Simulation summary

Ga3Al2PAs4 (#160), -1% axial strain in the [0001] direction | PBE | mean transverse strain ε_trans 0.189 %
intermetallic PtCo2Ni (#156), -2.4% axial strain in the [1-100] direction | PBEsol | mean transverse strain ε_trans 0.724 %
strontium hafnium titanium oxide (Sr2HfTiO6) (#123), +2.4% axial strain in the [001] direction | PBEsol | mean transverse strain ε_trans -0.450 %
lithium hafnium molybdenum oxide (Li2HfMoO6) (#146), -1% axial strain in the [0001] direction | PBEsol | mean transverse strain ε_trans 0.300 %
niobium tungsten telluride (NbWTe4) (#187), +0.5% axial strain in the [1-100] direction | rev-vdW-DF2 | mean transverse strain ε_trans -0.132 %
intermetallic Co5Pd (#155), -2% axial strain in the [1-100] direction | PBEsol | mean transverse strain ε_trans 0.632 %
Ti5C2N3 (I4/mmm), +1.5% uniaxial strain along [001] | PBE | mean transverse strain ε_trans -0.261 %
zinc silicon nitride (ZnSiN2) (#156), +1.6% axial strain in the [1-100] direction | PBEsol | mean transverse strain ε_trans -0.389 %
lanthanum manganese iron oxide (La2MnFeO6) (#148), +1% axial strain in the [0001] direction | PBEsol (remark: not the ground state) | mean transverse strain ε_trans -0.264 %
osmium technetium oxide (OsTcO6) (#123), +1.5% axial strain in the [001] direction | PBEsol | mean transverse strain ε_trans -0.138 %
LaYAl2O6 (P4/mmm), +0.8% uniaxial strain along [001] | PBEsol | mean transverse strain ε_trans -0.195 %
Ba2La2MnO6 (I4/mmm), -0.5% uniaxial strain along [110] | PBEsol | mean transverse strain ε_trans 0.185 %
bismuth iron aluminum oxide (Bi2FeAlO6) (#146), +2% axial strain in the [0001] direction | PBE | mean transverse strain ε_trans -0.203 %
hafnium titanium vanadium nitride (HfTi2V2N5) (#166), -0.8% axial strain in the [0001] direction | r²SCAN | mean transverse strain ε_trans 0.257 %
InGaN2 (P3m1), -1.5% uniaxial strain along [1-100] | PBE | mean transverse strain ε_trans 0.399 %
MgZnSe2 (R-3m), -1% uniaxial strain along [0001] | PBE | mean transverse strain ε_trans 0.238 %
tantalum tungsten molybdenum selenide (Ta2WMoSe8) (#156), +1.5% axial strain in the [11-20] direction | PBE+D3(BJ) | mean transverse strain ε_trans -0.289 %
In3GaTeSe3 (#156), -1.2% axial strain in the [1-100] direction | PBE+D3(BJ) | mean transverse strain ε_trans 0.338 %
intermetallic MnNi3 (#123), +0.8% axial strain in the [001] direction | PBE | mean transverse strain ε_trans -0.295 %
tantalum aluminum carbide (Ta2Al3C4) (#194), +2% axial strain in the [1-100] direction | r²SCAN | mean transverse strain ε_trans -0.506 %
ScGe2SbTe5 (P3m1), -0.5% uniaxial strain along [1-100] | rev-vdW-DF2 | mean transverse strain ε_trans 0.131 %
sodium tantalum niobium oxide (Na2TaNbO6) (#123), +2.4% axial strain in the [110] direction | LDA | mean transverse strain ε_trans -0.725 %
ScFeGe (P-62m), +0.8% uniaxial strain along [0001] | PBE | mean transverse strain ε_trans -0.243 %
rutile titania (#136), -1.2% axial strain in the [001] direction | PBE | mean transverse strain ε_trans 0.411 %
alpha-boron suboxide, -3% axial strain in the [0001] direction | r²SCAN | mean transverse strain ε_trans 0.219 %
indium monotelluride (InTe) (#194), -0.75% axial strain in the [11-20] direction | PBE+D3(BJ) | mean transverse strain ε_trans 0.184 %
VNbCB (#160), +1% axial strain in the [0001] direction | PBE | mean transverse strain ε_trans -0.271 %
SnPt2S3Se3 (#156), +0.75% axial strain in the [11-20] direction | r2SCAN+D3(BJ) | mean transverse strain ε_trans -0.330 %
Sn3N4 (P31c), +2.4% uniaxial strain along [1-100] | PBEsol | mean transverse strain ε_trans -0.784 %
SnC (P63mc), -1.6% uniaxial strain along [1-100] | PBEsol | mean transverse strain ε_trans 0.354 %
HfZr3CN3 (#160), +1% axial strain in the [1-100] direction | r²SCAN | mean transverse strain ε_trans -0.245 %
Sn2GeTe3 (P-3m1), +1.2% uniaxial strain along [1-100] | LDA | mean transverse strain ε_trans -0.418 %